Task: estimate the r2SCAN-D4/SMD//B3LYP-D4 result for the aqueous oxidation of the Si-Si bond of SiF-Si at a corner of a ten-atom cage cut from silicon and capped with H, as on a (111) face (a cluster model of silicon) by peracetic acid with HF (stepwise oxidation by 1 molar preassociated etchant with 3 added explicit waters) (remark: this method missed its lab check; the change with temperature is unreliable).
Answer: log10 of the per-bond transition state theory rate in s⁻¹ at 80 °C with 1 M preformed etchant complex 2.0

Q: What does HSE06 on r2SCAN geometries give for an O atom (bonded to 2 Ga and 1 Zn; 2.46 Å from the defect) at an O vacancy holding two H (charge 0; as two H on metals; the missing O was bonded to 1 Ga and 3 Zn; nearest metals Ga at 1.6 Å, Zn at 2.1 Å, Zn at 2.2 Å, Zn at 2.7 Å and Zn at 3.4 Å) in amorphous InGaZnO_x (In/Ga/Zn molar ratio 1/3/6) (remark: such values missed their lab check; a learned potential made the glass)?
A: The electric quadrupole coupling constant C_Q of the O-17 nucleus is 4.88 MHz.

Task: estimate the LAK on r2SCAN geometries result for Ge-doped AlSb (F-43m, 2.7×10²⁰ cm⁻³, 1.56% of Al sites substituted) (neutral dopant repeated periodically, cell clamped at the dopant-free r2SCAN+rVV10 lattice, SO coupling ignored) (remark: not checked against measurements).
Answer: Ge-projected weight of the conduction-band edge 2.4 % and difference in conduction band edge energy between spin channels (minority minus majority) 0.016 eV

Task: estimate the r2SCAN result for a free-standing 0.65 nm thick (11-20) film of MoP (P-6m2) (4 atomic layers, with 5.6 N atoms/nm² adsorbed in an ordered layer on the top face, 300 K, current along [0001]) (remark: not checked against measurements; magnetic here, unlike the bulk, perhaps spuriously; functionals differ widely on its moments).
Answer: ballistic conductance normalised to width 2.61 G₀/nm, ballistic conductance normalised to cross-sectional area 0.313 ×10¹⁵ S/m², ratio of ballistic conductance per cross-sectional area to that of the bulk 0.426, (σ/τ)/(σ/τ)_bulk at equal constant τ 0.160, G↑/(G↑ + G↓) in the ballistic limit (↑ = majority spin) 54 % and ballistic conductance normalized to the clean-film value in the same crystallographic direction 0.560

Q: What does r2SCAN give for a Ga atom (neighbours O at 1.79, 1.88 and 1.88 Å; H at 1.62 Å; nearest metal Ga at 3.09 Å; 1.62 Å from the defect) at an O vacancy holding one H (charge +1; as H on metal; the missing O was bonded to 3 Ga; nearest metals Ga at 1.9 Å, Ga at 2.0 Å, Ga at 2.4 Å, Ga at 2.8 Å and Ga at 3.6 Å) in Ga₂O₃ in the amorphous phase (remark: such values missed their lab check; a learned potential made the glass; the sign means little, as η is near 1)?
A: The C_Q (e²qQ/h) of ⁷¹Ga is 17.3 MHz and the quadrupolar asymmetry is 0.88.

Task: estimate the r2SCAN on HSE06 geometries result for In on Si's site next to interstitial Co in diamond cubic Si (Fd-3m) (charge 0, spin 1, about C3v symmetry, nucleus: Co with 9 Si at 2.46 to 2.80 Å and 1 In at 2.57 Å, part of the defect and with the most spin).
Answer: N↑ − N↓ in the atom's Voronoi cell 1.631 electrons

Task: estimate the CCSD(T)//ωB97X-D3(BJ) result for the gas-phase ion-pair formation e⁻ + GaF3(SMe2) → GaF2(SMe2)⁺ + F⁻ + e⁻ (remark: not checked against measurements).
Answer: thermochemical threshold Eth(0 K) 9.13 eV

Task: estimate the DD-RSH-CAM result for gadolinium replacing germanium in ordered GeSe₀.₂₅S₀.₇₅ (P1̄, no. 2) (alloy with ordered site occupancy, 2i crystallographic site with 3 adjacent sulfur atoms, 2.44 Å away on average) (remark: a further charge may be stable; this method missed its lab check).
Answer: highest stable charge state 1 e and lowest stable charge state 0.00 e

Task: estimate the r2SCAN-D4/SMD//B3LYP-D4 result for the aqueous cleavage of the Ge-O bond of Ge(OH)3-OGe(OH)3 (a cluster model of GeO2) by F⁻ (1 further explicit water, etchant at 1 mol/L, associative path) (remark: this method missed its lab check; the change with temperature is unreliable; with so few waters the barrier may be far off).
Answer: log10 of the per-bond transition state theory rate in s⁻¹ at 80 °C in 1 M etchant 4.5

Q: What does r2SCAN give for a Zn atom (bonded to 4 O; 3.29 Å from the defect) at interstitial H (charge -1; as H on metal; nearest metals Ga at 1.5 Å, Ga at 2.6 Å, Ga at 2.8 Å, Ga at 3.1 Å and Zn at 3.1 Å) in a-Ga-Zn-O (cation ratio Ga:Zn = 2:1) (remark: such values missed their lab check; a learned potential made the glass; usually not the lowest form at this charge; includes a lasting rearrangement of the glass; the sign means little, as η is near 1)?
A: The QCC C_Q for Zn-67 is 21.6 MHz and the quadrupolar asymmetry is 0.92.

Q: What does PBEsol ΔSCF on r2SCAN+rVV10 geometries give for a surface Ge atom (bonded to 3 Ge, and to Zn of the adsorbate; 0.1 Å above the adsorbate-free surface's top heavy atom) beside the adsorbed product of the step Ge-H* + ZnEt2 → Ge-ZnEt* + C2H6 on Ge(100)-(2×1) with two H atoms per dimer, one at each end (surface coverage 0.78 nm⁻²) (remark: its lab check passed, but had no case like this; a 3p hole stands in for the 3d one; the product may have lower forms)?
A: The Ge 3d5/2 core ionization energy (relative to the vacuum level of the surface with no adsorbate, calibrated using one experimental peak) is 33.53 eV and the binding energy offset of the germanium 3d5/2 photoemission peak from the substrate's own peak is -0.17 eV.

Q: What does r2SCAN give for an In atom (bonded to 6 O; 3.71 Å from the defect) at an O vacancy holding one H (charge +1; as H on metal; the missing O was bonded to 4 In; nearest metals In at 2.0 Å, In at 2.2 Å, In at 2.2 Å, In at 2.3 Å and Ga at 3.3 Å) in amorphous InGaZnO_x (In/Ga/Zn molar ratio 3/2/1) (remark: such values missed their lab check, which had only other elements; a learned potential made the glass)?
A: The ¹¹⁵In NMR quadrupolar coupling parameter C_Q is 260 MHz and the quadrupolar asymmetry is 0.14.

Task: estimate the TASK result for an O vacancy near the interface of HfO2/SiO2 on Si(001) (model 2) (d = 1.6 Å into a-SiO₂ from the second SiO₂–HfO₂ interface (#3), site coordinated by 1 Hf and 2 Si) (remark: one site in one model; shallow levels aren't counted).
Answer: charge state stable for all Fermi levels in the Si band gap 0.00 e

Task: estimate the PBEsol on HSE06 geometries result for a pair made of fluorine replacing oxygen and zirconium replacing aluminum in alpha-Al₂O₃ (charge +1, spin 1/2, about C1 symmetry, nucleus: O with 3 Al at 1.84 to 1.95 Å and 1 Zr at 2.08 Å, 2.08 Å from the atom with the most spin).
Answer: isotropic hyperfine parameter a for ¹⁷O 0.65 MHz, anisotropic ¹⁷O hyperfine coupling constant b (A∥ = a + 2b) -4.51 MHz, ¹⁷O CQ -2.33 MHz and N↑ − N↓ in the atom's Voronoi cell 0.050 electrons

Q: What does r2SCAN give for an extra Ag atom in amorphous Ru50Zr50 (relaxed from the largest voids, mean over sites) (remark: not checked against measurements; a learned potential made the glass)?
A: The solution energy relative to bulk Ag is 0.53 eV and the saddle-point energy of the lowest-barrier hop relative to bulk Ag is 1.63 eV.

Q: What does rev-vdW-DF2 give for the reaction Al(C2H5)(acac)* → Al(acac)* + C2H5* on Al-terminated NiAl(100) (acac: acetylacetonate) (remark: this method puts whole depositions too far uphill)?
A: The reaction energy for separately adsorbed reactants and products is 0.44 eV.